Calculated properties

Rb2PaI5Cl [I4mm] / r2SCAN+rVV10 / electron mass (in the ab plane) 36 m_e / electron mass (along c) 20 m_e
TlPbPrBr₆ [P3̄1c] / r2SCAN+rVV10 / electron mass (in the ab plane) 3.9 m_e / electron mass (along c) 1.9 m_e
Fe₂(PO₄)Cl [C2/c] / r2SCAN+U / electron mass (at 3° from a) 34 m_e
Ag3FeF8 [P1] / r2SCAN+U / electron mass (along c) 0.78 m_e / electron mass (along [1−10]) 7.5 m_e
Cs3HSe2O8 [C2/m] / DFT (r2SCAN) / electron mass (at 8° from [101]) 0.54 m_e / electron mass (at 8° from [10−1]) 0.57 m_e / electron mass (along b) 0.63 m_e
Rb₆Sn₅I₆F₁₀ [C2/m] / r2SCAN+rVV10 / electron mass (along b) 0.093 m_e / electron mass (along c) 14 m_e
CsKCdCl4 [P21/m] / r2SCAN+rVV10 / electron mass (along b) 0.52 m_e / electron mass (at 6° from [101]) 0.54 m_e / electron mass (at 20° from a) 0.56 m_e
RbLiF2 [C2/c] / DFT (r2SCAN) / electron mass (along b) 0.53 m_e / electron mass (at 5° from the normal to the bc plane) 0.56 m_e / electron mass (at 5° from c) 0.59 m_e
Na4UPu3Se8 [R-3m] / r2SCAN+rVV10 / electron mass (in the ab plane) 3.8 m_e / electron mass (along c) 29 m_e
CCl3F [Pbca] / r2SCAN+rVV10 / electron mass (along a) 1.9 m_e / electron mass (along b) 3.2 m_e / electron mass (along c) 27 m_e
C₆H₆BFO₂ [P2₁/c] / r2SCAN+rVV10 / electron mass (along b) 3.4 m_e / electron mass (at 3° from a) 6.0 m_e / electron mass (at 3° from the normal to the ab plane) 17 m_e
Hf(CN₂)₂ [Pbcn] / DFT (r2SCAN) / electron mass (along a) 0.61 m_e / electron mass (along b) 1.8 m_e / electron mass (along c) 2.5 m_e
BaAcBS₄ [P2₁/m] / DFT (r2SCAN) / electron mass (along b) 0.72 m_e / electron mass (at 5° from the normal to the ab plane) 0.75 m_e / electron mass (at 5° from a) 1.6 m_e
C₁₃H₁₉AlCl₂N₂ [C2/c] / r2SCAN+rVV10 / electron mass (along [101]) 9.5 m_e / electron mass (along b) 20 m_e
C₁₄H₉BrN₂ [P2₁] / r2SCAN+rVV10 / electron mass (along b) 5.8 m_e / electron mass (at 5° from the normal to the bc plane) 26 m_e
SrCuZn(PO₄)₂ [P1̄] / DFT (r2SCAN) / electron mass (at 11° from [110]) 13 m_e / electron mass (at 16° from the normal to the ab plane) 50 m_e
Ba3Lu2O6 [I4/mmm] / DFT (r2SCAN) / electron mass (in the ab plane) 0.76 m_e
GdYCu2O2Te2 [P4mm] / DFT (r2SCAN) / electron mass (in the ab plane) 3.5 m_e / electron mass (along c) 1.1 m_e
GeO₂ [Pna2₁] / DFT (r2SCAN) / electron mass (along a) 0.47 m_e / electron mass (along c) 0.48 m_e / electron mass (along b) 0.50 m_e
BaMn2PN [Cmcm] / DFT (r2SCAN) / electron mass (along c) 0.55 m_e / electron mass (along a) 0.75 m_e / electron mass (along b) 3.6 m_e
SrCm₂O₄ [Cmcm] / DFT (r2SCAN) / electron mass (along a) 0.49 m_e / electron mass (along b) 0.89 m_e / electron mass (along c) 1.7 m_e
K₂Na₃InCl₆ [C2/m] / r2SCAN+rVV10 / electron mass (along b) 0.63 m_e / electron mass (along c) 0.73 m_e
K₈P₂Po [Immm] / r2SCAN+rVV10 / electron mass (along b) 0.21 m_e / electron mass (along a) 0.22 m_e / electron mass (along c) 0.22 m_e
NaZnGaF₆ [P3̄1c] / DFT (r2SCAN) / electron mass (in the ab plane) 0.54 m_e / electron mass (along c) 0.65 m_e
Rb₄CeU₃Te₈ [R3̄m] / r2SCAN+rVV10 / electron mass (in the ab plane) 0.51 m_e / electron mass (along c) 0.94 m_e
Mg2InNpO6 [R3] / DFT (r2SCAN) / electron mass (along c) 28 m_e
AlHCl₄ [C2/c] / r2SCAN+rVV10 / electron mass (along [101]) 0.87 m_e / electron mass (at 4° from [10−1]) 3.3 m_e / electron mass (along b) 7.7 m_e
Sm₃MgAlS₇ [P6₃] / DFT (r2SCAN) / electron mass (in the ab plane) 2.9 m_e / electron mass (along c) 0.91 m_e
SrSiN2 [Cmce] / DFT (r2SCAN) / electron mass (along b) 0.57 m_e / electron mass (along c) 0.72 m_e / electron mass (along a) 0.89 m_e
LiAgHgBr₄ [Imma] / r2SCAN+rVV10 / electron mass (along a) 0.26 m_e / electron mass (along c) 0.27 m_e / electron mass (along b) 0.28 m_e
MgTiNi₂Bi₂ [I4̄2d] / DFT (r2SCAN) / electron mass (in the ab plane) 0.84 m_e / electron mass (along c) 4.0 m_e
Fr₂NaGaP₂ [Ibam] / r2SCAN+rVV10 / electron mass (along c) 0.20 m_e / electron mass (along a) 0.24 m_e / electron mass (along b) 0.33 m_e